At the GGA-PBE level, Ir1 Ni1 Si2 (#31) shows a lattice constant a of 3.476 Å, a lattice constant b of 5.266 Å, a lattice constant c of 5.925 Å, a density of 9.403 g/cm³, a mean distance to the nearest neighbour of 2.370 Å and a shortest distance from Si to its first shell of neighbours of 2.362 Å.
According to PBE+D3(BJ), Hf1 S4 Zr1 (#164) has a lattice constant a of 3.616 Å, a lattice constant c of 22.94 Å, a density of 5.086 g/cm³, a mean distance to the nearest neighbour of 2.546 Å, a shortest distance from Zr to its first shell of neighbours of 2.553 Å and a longest distance from Zr to its first shell of neighbours of 2.553 Å.